Calculated properties

Calculations on TaV3CN (Imm2) with HSEsol+SOC yield a calculated band gap of 0.00 eV.
With LDA, we obtain for CuNiO2 (C2/m) (biaxial ε∥ = +0.5%, (001) plane) a calculated band gap of 0.00 eV. When CuNiO2 (phase not stated) is measured, the band gap is 2.4 eV (sol-gel film, grain size 115 nm).
Calculations on RbKBr2 (Fm-3m) with revPBE0 yield a calculated band gap of 5.84 eV.
Calculations on TiIrZnAl (F-43m) (under uniaxial strain of -2% in the [111] direction) with LDA yield a calculated band gap of 0.24 eV.
With r2SCAN, we obtain for In2Ga3As5 (I-4m2) (lattice fixed to that of In2Ga3Sb5) a calculated band gap of 0.00 eV. Experiment gives Ga0.6In0.4As (alloy, F-43m) a band gap of 0.9 eV (polycrystal, direct, n-type, extrapolated to 0 K, optical absorption).
Calculations on HfZnBi (I4/mmm) (lattice fixed to that of TiZnBi) with HSE06 yield a calculated band gap of 0.00 eV.
With HSE06, we obtain for VWMo2Si8 (Pmmm) a calculated band gap of 0.00 eV.
With LDA, we obtain for Ni4SeTe3 (R3m) a calculated band gap of 0.00 eV.
With HSE06, we obtain for MgTiN2 (R-3m) (biaxial ε∥ = +2%, (0001) plane) a calculated band gap of 1.44 eV.
Calculations on Hf2ZrTi3Nb3Pd3 (Cmm2) with optPBE-vdW yield a calculated band gap of 0.00 eV.
Calculations on SiSn (P-6m2) (biaxial ε∥ = +2%, (0001) plane) with r2SCAN (remark: doubtful: the gap is so narrow that the bands may be crossed or inverted) yield a calculated band gap of 0.09 eV.
With OFR2, we obtain for Ti2TaNbC4 (P4mm) a calculated band gap of 0.00 eV.
With HSE06, we obtain for Na2Pd3O4 (Immm) (-1% uniaxial strain along [001]) a calculated band gap of 1.97 eV.
Calculations on RbTlPdF3Br (Pm) (+2% (001) biaxial strain, out-of-plane dimension fixed) with DD-r2SCANH yield a calculated band gap of 4.65 eV.
With HSE06, we obtain for LiBeP (F-43m) a calculated band gap of 1.85 eV.
Calculations on Ti2TaW5 (C2/m) with AM05 yield a calculated band gap of 0.00 eV.